First-principles data

Q: What does EV93 give for rhombohedral ZnBa3O4 in #167?
A: The directionally averaged hole effective mass (harmonic mean) is 1.136 m_e.